Simulation summary

At the HSE06 on r2SCAN geometries level, an In atom (bonded to 5 O; 2.65 Å from the defect) at interstitial H (charge -1; as a hydroxyl; nearest metals In at 2.6 Å, In at 2.7 Å, In at 2.7 Å, Zn at 2.9 Å and Zn at 3.1 Å) in amorphous InZnO_x (In/Zn = 1/1) (remark: such values missed their lab check, which had only other elements; a learned potential made the glass; metals trap two of the electrons, and in HSE06 such forms are almost never as stable as charge +1; includes a lasting rearrangement of the glass; the sign means little, as η is near 1) shows a quadrupole coupling constant C_Q of ¹¹⁵In of -224 MHz.
According to PBE0-D3(BJ)//ωB97X-D3(BJ), the gas-phase dissociative electron attachment e⁻ + SiH3(nBu) → SiH3⁻ + nBu (remark: not checked against measurements) has a 0 K thermochemical limit for the reaction of 2.14 eV.
According to HSE06, Cl on S's site in free-standing monolayer GeS (puckered) (remark: the same atoms are lower as another defect; such values missed their lab check) has a charge-state transition level (+/0) referenced to the VBM of 1.24 eV, a charge-state transition level (+/0) under the CBM of 1.22 eV, a Fermi-level position of the +1/0 charge-state transition, with the vacuum level as zero of -4.35 eV, a charge-state transition level (0/−) referenced to the VBM of 1.62 eV, a charge-state transition level (0/−) under the CBM of 0.84 eV and a Fermi-level position of the 0/-1 charge-state transition, with the vacuum level as zero of -3.97 eV.
At the ωB97X-D3(BJ) level, the gas-phase abstraction TaH3Cp2 + OH → TaH2Cp2 + H2O shows a ΔS_rxn at 298 K and 1 bar of 12.9 J/(mol K) and a zero-point energy difference (products minus reactants) of 7.6 kJ mol⁻¹.
According to r2SCAN (VASP), interstitial H at the intrinsic stacking fault on (111) in GaAs (F-43m) (charge +1) (remark: not checked against measurements; uncertain by about 0.005 eV from the potential step across the fault) has a minimum segregation energy over sites in the planar fault, for the side of the polar fault on which the defect has the lower energy, negative if bound to the fault of -0.051 eV.
At the r2SCAN+rVV10 level, w-GaN:B with B at 6.25% of cation sites (zero stress, one Ga45B3N48 special quasirandom structure (SQS), single-domain) (remark: not checked against measurements) shows a piezoelectric coefficient e33 of 0.69 C/m², a piezoelectric coefficient e31 of -0.40 C/m², a piezoelectric coefficient e15 of -0.27 C/m² and a clamped-film piezoelectric coefficient e31,f of -0.57 C/m².
At the PBEsol on HSE06 geometries level, Al on Si's site next to a vacancy of N in Si2N2O (Cmc21) (charge +1, spin 1/2, about C1 symmetry, nucleus: N with 3 Si at 1.69 to 1.74 Å, 1.69 Å from the atom with the most spin) (remark: this charge is never the stable one; not fully relaxed) shows an a_iso(¹⁴N) of 10.6 MHz, a ¹⁴N dipolar HFCC A_dip (A∥ = A_iso + 2A_dip) of 2.86 MHz, a ¹⁴N nuclear quadrupole coupling constant of -2.08 MHz and an integrated spin magnetization in the atom's Voronoi volume of 0.055 electrons.
According to RPBE//rev-vdW-DF2, CH3CH(C)NCHCNC(a) → CH3CH(C)NCHC(a) + CN(a) on the nickel (111) surface (remark: not checked against measurements) has a reaction energy relative to isolated adsorbed species, without coadsorbate interactions of -0.54 eV.
According to r2SCAN with spin–orbit coupling + Boltzmann transport with a constant mean free path, Pd3Tl2Se2 (R-3m) (r2SCAN-relaxed structure) (remark: the same calculation in r2SCAN missed its lab check) has an ordinary Hall effect (OHE) coefficient in a weak a-axis magnetic field at 295 K (negative for electrons) of 0.374 ×10⁻¹⁰ m³/C, a low-field ordinary Hall coefficient RH at 295 K for B ∥ c of -5.03 ×10⁻¹⁰ m³/C and a directionally averaged low-field Hall coefficient R0 at T = 295 K of -1.43 ×10⁻¹⁰ m³/C.
At the r2SCAN+rVV10//rev-vdW-DF2 level, CH3NC(CH3)O* → CH3C(O)NCH2* + H* on Ir(111) (remark: not checked against measurements) shows a reaction energy relative to isolated adsorbed species, without coadsorbate interactions of -0.17 eV.
According to LDA, t-ZrO2:Sr (P42/nmc) with 9.38% Sr on the cation sublattice and 4.69% charge-compensating V_O on the O sublattice (σ = 0, single SQS configuration, Zr29Sr3O61) (remark: the same calculation in r2SCAN+rVV10 missed its lab check; the tetragonal cell is distorted, and is tetragonal only on average; the cell is held, and may deform if free; nearer to cubic than to tetragonal) has a mean static dielectric constant at fixed strain of 29.1, a lowest principal static κ at fixed strain of 26.1, an intermediate principal static dielectric constant (strain-clamped) of 27.4 and a maximum principal static dielectric constant, strain-clamped of 33.8.
At the r2SCAN+rVV10//rev-vdW-DF2 level, the reaction IrCl(CO)3* + AlH2* → Ir(CO)3* + AlH2Cl* on Al/Ir-terminated IrAl(110) (remark: the same calculation in rev-vdW-DF2 missed its lab check; a bond is so stretched that an adsorbate may be little more than its pieces; the barrier may be far too high, as the path may not begin at the reactant's lowest pose; only an estimate, as no saddle converged) shows an E_act vs. separately adsorbed reactants of 1.16 eV.
At the PBEsol + Boltzmann transport with a constant mean free path level, Nb3AsTe3 (P6_3/m) (r2SCAN-relaxed structure) (remark: the same calculation in r2SCAN missed its lab check; so anisotropic that a polycrystal's value can lie far from the mean) shows a Hall carrier density at 295 K from the absolute value of the average Hall coefficient of 0.359 ×10²² cm⁻³ and a Hall mobility μH at 295 K per nanometer of mean free path of 3.62 cm²/(V s).
According to rev-vdW-DF2, cyclic CH2CH2CH2CH2CH2 adsorbed on the Mo(110) surface has a ΔE_ZPE upon adsorption of -0.06 eV, a Bader net charge Q_ads of -0.07 e, a work-function difference between the surface with and without the adsorbate, one adsorbate per 1.12 nm² of -0.63 eV and a highest harmonic vibrational frequency of the adsorbate of 2998 1/cm.
At the DD-r2SCAN level, bromine interstitial migration in zinc-blende Si0.5Ge0.5 (F-43m) (an ordered alloy, path: the lowest for long-range travel, charge +1) (remark: an unconfirmed saddle; not checked against measurements) shows a migration energy of 1.66 eV.
At the rev-vdW-DF2 level, the reaction BC* → B* + C* on Al-terminated γ-TiAl(110) (remark: not checked against measurements) shows a reaction energy relative to isolated adsorbed species, without coadsorbate interactions of 0.54 eV.